orthorhombic CuNiAl3 [Cmcm] by HSE06 → density of states within about 0.4 eV of the Fermi level 0.324 states/eV per atom
rhombohedral BaCa2LaAg4 [R-3m], La_Ca^{0}, simulation box of 32 atoms by PBEsol → density of states within about 0.4 eV of the Fermi level 0.720 states/eV per atom
monoclinic Co13Pd [Cm], V_Co^{0} (site 3 of 13), simulation box of 42 atoms by HSEsol (remark: doubtful: the run may have ended in a false, metastable or unconverged electronic or spin state) → density of states within about 0.4 eV of the Fermi level 0.313 states/eV per atom, spin polarisation near the Fermi level -41.31 %, net spin moment of the cell 74.02 μB, largest spin moment on one atom 2.147 μB
monoclinic Hf3TaNb3C7 [Cm] by r2SCAN+D3(BJ)+SOC → density of states within about 0.4 eV of the Fermi level 0.268 states/eV per atom
tetragonal ScZr3Pd12 [P4/mmm] by r2SCAN → density of states within about 0.4 eV of the Fermi level 0.100 states/eV per atom
La2Pt4AlGe3 [P-4m2] by r2SCAN+SOC → density of states within about 0.4 eV of the Fermi level 0.521 states/eV per atom
orthorhombic Sc2Pd2Ga [Immm], Ga_Pd^{0}, simulation box of 30 atoms by HSE06 → density of states within about 0.4 eV of the Fermi level 0.465 states/eV per atom
trigonal Ni2CuIn2 [P-3m1] by HISS → density of states within about 0.4 eV of the Fermi level 0.342 states/eV per atom
tetragonal TaVMoRu [P4mm] by SOGGA → density of states within about 0.4 eV of the Fermi level 0.623 states/eV per atom
NbMoGe4 [C2/m], V substituting for Mo, 1 in 6 by HISS → density of states within about 0.4 eV of the Fermi level 0.238 states/eV per atom
tetragonal Pd6AuZn [P4/mmm] by PBEsol → density of states within about 0.4 eV of the Fermi level 0.929 states/eV per atom
C15 LaAl2 by PBEsol → density of states within about 0.4 eV of the Fermi level 0.631 states/eV per atom
monoclinic ordered MoP0.75As1.25 [Cm], Se_As (site 3 of 5), 1 in every 15 substituted by HSE06 → density of states within about 0.4 eV of the Fermi level 0.202 states/eV per atom
monoclinic Ti8ZnSb2 [C2/m] by HISS → density of states within about 0.4 eV of the Fermi level 0.637 states/eV per atom
rhombohedral Ti8C5 [R-3m], Zr_Ti (4-fold site), 3.12% Zr doping by r2SCAN → density of states within about 0.4 eV of the Fermi level 0.473 states/eV per atom
theta-TaN, H_N, 5.56% H doping by PBEsol → density of states within about 0.4 eV of the Fermi level 0.225 states/eV per atom